Computed values

Calculations on ordered Ga$_{0.8}$Al$_{0.2}$P$_{0.6}$As$_{0.4}$ (R3m, rhombohedral) with PET-MAD-S 1.6 (machine-learned potential) (remark: without LO-TO splitting) yield a top optical phonon of 445 cm-1.